RPBE gives Si at the Σ3(111)[11̄0] coherent twin boundary in fcc Cu (solute concentration per unit boundary area: 1.51 nm⁻²) (remark: the same calculation in r2SCAN missed its lab check; the solute's site lies off the boundary plane) a segregation energy at the most favorable segregation site, referenced to the lowest-energy bulk Cu site (negative means segregation is favorable) of -0.01 eV.